diamond cubic silicon [Fd-3m, no. 227], Au–B complex (Au<sub>Si</sub>–B<sub>Si</sub>), overall spin moment 1 μB when the defect charge is +1, 2 μB when it is 0
functional: HISS
remark: the spin is unsure
mass-weighted structural difference ΔQ = (Σ m<sub>i</sub> ΔR_i²)^½ between charge states +1 and 0: 1.43 amu^½ Å
largest shift in atomic position between the relaxed +1 and 0 charge states: 0.08 angstrom

monoclinic hafnium oxide [P2<sub>1</sub>/c, no. 14], Y–vacancy complex (Y<sub>Hf</sub>–V<sub>O</sub>), charge -1, on the O site with 3 Hf at 2.04 to 2.14 Å, atom: O with 2 Hf at 1.99 to 2.09 Å and 1 Y at 2.16 Å, 2.2 Å from the defect
functional: PBEsol ΔSCF on r2SCAN geometries
remark: such values missed their lab check
O 1s BE shift referenced to the same crystallographic site in the pristine host: -0.57 eV
ΔE<sub>B</sub>(O 1s) relative to the perfect-crystal O site average: -0.81 eV

F-terminated m-ZrO<sub>2</sub>(-111) (18.0 F nm⁻²), reaction Zr* + 4 F* + N2H4(g) → Zr vacancy + ZrF4(N2H4)(g) at a top Zr atom (originally bonded to 6 F; already out on the surface, 6.4 Å from its lattice site), for a reconstructed variant of the surface, lateral cell area 1.33 nm²
functional: r2SCAN+rVV10
remark: not checked against measurements; the surface has many rebuilt forms, and lower ones may exist; the surface is metastable, as it has a lower form
overall ΔE per removed atom: 1.42 eV

monoclinic zirconia, Ti at the Zr position (Ti<sub>Zr</sub>), overall spin moment 1 μB when the defect charge is +1, 0 μB when it is 0
functional: hybrid DFT (HSE06)
remark: the same atoms are lower as another defect; such values missed their lab check
effective phonon energy at charge +1, +1/0 configuration coordinate: 34 meV
Franck–Condon energy E<sub>FC</sub> in final charge state 0, from the ground-state geometry of initial charge state +1: 1.32 eV
mean number of phonons emitted (Huang–Rhys factor) on relaxing in charge state 0 from the charge +1 geometry: 31
effective phonon energy at charge 0, +1/0 configuration coordinate: 37 meV
spectral width of the emission at T = 0 K (e⁻ capture, initial q = +1): 0.58 eV